| crystal | symmetry | theory | result |
|---|---|---|---|
| Mn3FeGa4 | P4/mmm, #123 | DFT (r2SCAN) | density 7.52 g/cm³; energy above competing phases 21 meV/atom; cohesive energy 3.40 eV/atom; states at Fermi level 0.42 per eV per atom |
| Hf3Co2Zn3 | P-62m | DFT (r2SCAN) | bulk modulus 127 GPa |
| Pd6Ag3Te | P2_1/m, #11 | DFT (r2SCAN) | shear modulus 37 GPa; Young's modulus 101 GPa |
| Sc2TiN3 | I4/mmm | r2SCAN+rVV10 | energy of formation -2.16 eV/atom |